Calculated properties

We ran LAK on V3Al2N [P4132] (+2% biaxial strain in the (001) plane) and found that its density of states within about 0.4 eV of the Fermi energy is 0.546 states/eV per atom.
When hexagonal Co6ZrSnGe5 [P-6m2, No. 187] is calculated with rev-vdW-DF2, the density of states within about 0.4 eV of the Fermi energy is 0.751 states/eV per atom.
We ran PBEsol on orthorhombic PtPdGeSi [Pmn2_1, No. 31] and found that its density of states within about 0.4 eV of the Fermi energy is 0.261 states/eV per atom and its energy relative to the Pm ordering is -3.297 meV per atom.
We ran r2SCAN on beta′-MgAg (on the lattice of MgMn) and found that its density of states within about 0.4 eV of the Fermi energy is 0.269 states/eV per atom.
When trigonal Pd6Si2Ge [P3, No. 143] is calculated with PBEsol, the density of states within about 0.4 eV of the Fermi energy is 0.206 states/eV per atom and the energy relative to the P-6 ordering is 18.04 meV per atom.
We ran AM05 on monoclinic NbWHf2O8 [Pm, No. 6] (on the lattice of NbWTi2O8) and found that its density of states within about 0.4 eV of the Fermi energy is 0.281 states/eV per atom.
When Sr4MoFe3O12 [P4/mmm] (+3% uniaxial strain along [100], other dimensions held) is calculated with PBEsol, the density of states within about 0.4 eV of the Fermi energy is 0.287 states/eV per atom, the near-EF spin polarization is -35.52 %, the highest spin magnetic moment among all atomic sites is 3.293 Bohr magnetons and the axial stress under uniaxial loading (tensile positive) is 7.518 GPa.
We ran PBE+D3(BJ) on TiZr2TaSe8 [C2/m] (+0.75% biaxial strain in the (100) plane) (remark: doubtful: the average over energy may be far from the value at the Fermi level itself, and can even change the other way) and found that its density of states within about 0.4 eV of the Fermi energy is 0.356 states/eV per atom.
When orthorhombic W2TiMoSe8 [Pmm2, No. 25] is calculated with r2SCAN, the density of states within about 0.4 eV of the Fermi energy is 0.247 states/eV per atom.
When Ta2Al3C4 [P63/mmc] (at 5 GPa) is calculated with r2SCAN, the density of states within about 0.4 eV of the Fermi energy is 0.127 states/eV per atom.
We ran r2SCAN on layered LiNiO2 [R-3m] and found that its density of states within about 0.4 eV of the Fermi energy is 0.474 states/eV per atom, its near-EF spin polarization is 99.84 % and its highest spin magnetic moment among all atomic sites is 0.964 Bohr magnetons.
When trigonal In4Al2NSb5 [P3m1, No. 156] is calculated with r2SCAN, the density of states within about 0.4 eV of the Fermi energy is 0.098 states/eV per atom.